First-principles data

amorphous InGaZnO4 cooled from the melt at 270 K/ps, H atom (neighbours In at 1.79 Å (which has 5 O), Zn at 1.96 Å (3 O); nearest O at 2.50 and 2.74 Å) at an O vacancy holding one H (charge 0; as H on metal; the missing O was bonded to 2 In and 1 Ga; nearest metals Ga at 1.9 Å, In at 2.3 Å, Zn at 2.7 Å, In at 2.7 Å and In at 3.6 Å); LAK on r2SCAN geometries (remark: a learned potential made the glass; it may ionize in a larger cell; this form is never the stable one in HSE06); s-channel spin population in the atom's projector augmented-wave sphere 0.014 electrons